{"formula": "low-density amorphous InGaZnO₄ (5.24 g/cm³)", "case": "10 non-hydroxyl O atoms (those within 4 Å of the defect) at interstitial H (charge -1; as a hydroxyl; nearest metals Zn at 2.4 Å, In at 2.7 Å, Zn at 2.8 Å, In at 2.9 Å and In at 2.9 Å)", "xc": "DFT-r2SCAN", "remark": "not checked against measurements; a learned potential made the glass; it may ionize in a larger cell; metals trap two of the electrons, and in HSE06 such forms are almost never as stable as charge +1; without the cell's charged background, about 0.2 eV higher per unit of positive charge", "mean initial-state ΔEB(O 1s) relative to the same atoms with no defect [eV]": -0.10}